First-principles data

Al$_2$CaSi$_2$ [#164] by PBEsol+D3 => electronic DOS in a window of about ±0.2 eV centered on the Fermi energy 0.148 states/eV per atom
AlCuH$_4$(100) surface [#65], 8.8 Å thick by WC => electronic DOS in a window of about ±0.2 eV centered on the Fermi energy 0.098 states/eV per atom
ordered Ga$_{0.5}$Al$_{0.5}$(10-10) surface [#166], 5.0 Å thick by GGA-PBE => γ$_{surf}$ 0.6 J m-2
ordered Sc$_{0.5}$In$_{0.5}$N [#166] by PET-OMat-S (machine-learned potential) => Hill-averaged shear modulus G$_H$ 107.1 GPa, isotropic Young's modulus in the Voigt–Reuss–Hill (VRH) scheme 267.6 GPa, elastic modulus C$_{11}$ 344.9 GPa, elastic modulus C$_{12}$ 104.8 GPa, elastic modulus C$_{13}$ 89.63 GPa, elastic modulus C$_{33}$ 344.6 GPa
SbTaO$_4$ [#52] by GGA-PBE (remark: doubtful) => m$_h$* (harmonic average over directions) 2.487 m_e
alpha-magnesium dihydride(001) surface, 12.0 Å thick by GGA-PBE => calculated bandgap energy 3.4 eV
ZrVB4 [Immm] by MACE-MPA-0 (machine-learned potential) => average volume per atom 9 Å3/atom
ordered Sc$_{0.5}$Al$_{0.5}$N [#123] by GGA-PBEsol => bulk modulus 227 GPa
Al$_2$ZnNi [#11] by BLYP (remark: doubtful: it includes the strain energy of another functional's geometry) => E$_{form}$ -0.3 eV per atom
cobalt disilicide (CoSi$_2$) [#166], substitutional gold impurity at the cobalt site, -1% biaxial strain in the (111) plane, 1/8 doping by LDA (VWN) => electronic DOS in a window of about ±0.4 eV centered on the Fermi energy 0.284 states/eV per atom
CuFe(110) surface [#123], 5.2 Å thick by GGA-PBEsol => mean nearest-neighbour distance 2.437 Å, film thickness t from the outermost nuclear positions 3.426 Å, shortest interatomic distance d$_{min}$ 2.431 Å
ordered Zr$_{0.5}$Ti$_{0.5}$O$_2$(100) surface [#119], 7.8 Å thick by BLYP => ionization energy 6.6 eV
Sc$_4$YN$_5$(100) surface [#12], 14.1 Å thick by revPBE => calculated bandgap energy 0.3 eV
perovskite potassium trifluoromagnesate by PBE+D3(BJ) => CBM effective mass 0.52 m_e
ordered In$_{0.5}$Ga$_{0.5}$As, (100) film, ~12 Å thick ({11-20} of the parent hexagonal lattice) by PBEsol+D3(BJ) => electron affinity (EA) 4.1 eV
MoSSe [P-6m2], Bi substituting for Mo (next to 6 S), 1 in 8 by LDA (remark: doubtful: it includes the strain energy of another functional's geometry) => substitutional energy 5.7 eV